clean ruthenium (0001) surface, N,N-dimethylaniline adsorbed, 1.01 nm² periodic slab model
functional: r²SCAN+rVV10
closest approach of the molecule's C to any surface Ru atom: 2.15 Å
closest approach of the molecule's N to any surface Ru atom: 2.27 Å
Δd/d0 of the molecule's most elongated C-C bond upon adsorption: 4 %
net charge of the adsorbed molecule by Bader charge analysis: -0.35 e